Computed values

formula & symmetry & system & theory & remark & result \\
\hline
Zr$_{2}$Pt$_{2}$TeS$_{2}$Se$_{5}$ & Pm & - & MS0 & doubtful: it includes the strain energy of another functional's geometry & Zr$_{2}$Pt$_{2}$S$_{3}$Se$_{5}$–Zr$_{2}$Pt$_{2}$Te$_{3}$Se$_{5}$ mixing energy (Pm endmembers as reference) 83.71 meV/atom \\
CsCl-type LaIn & Pm$\bar{3}$m & - & LDA+SOC & - & density of states within about 0.4 eV of the Fermi energy 0.808 states/eV per atom \\
FePtNi$_{2}$ & I$\bar{4}$m2 & (100) slab, 7.3 Å thick film & r²SCAN & - & mean nearest-neighbour (NN) spacing 2.503 angstrom; slab thickness d between the centres of the outermost atoms 5.511 angstrom; min. internuclear distance 2.475 angstrom \\
Sc2S3 & Fddd & Ge substituting for S (site 2 of 2), 1 in 24 & GGA-PBEsol & - & net spin magnetization integrated over the cell 1.966 μ_B; largest local spin magnetic moment μ$_{spin}$ 0.582 μ_B \\